First-principles data

Q: What does DFT-PBEsol give for K2ZrWO6 in No. 123 (at 9 GPa)?
A: The density of states within about 0.2 eV of the Fermi level is 0.104 states/eV per atom.